Calculated properties

1. GdPt<sub>3</sub>Si in P4mm: r2SCAN+rVV10 (remark: the magnetic order is undecided) magnetic moment per atom 0.00 μ_B/atom
2. Pr4Re6O19 in I23: r²SCAN (remark: 4f moments left out) magnetic moment per atom 0.00 μ_B/atom
3. Fe5Sn in P-3m1: PBEsol magnetic moment per atom 1.86 μ_B/atom
4. Ta<sub>3</sub>Co<sub>5</sub>B<sub>2</sub> in P4/mbm: r²SCAN magnetic moment per atom 0.00 μ_B/atom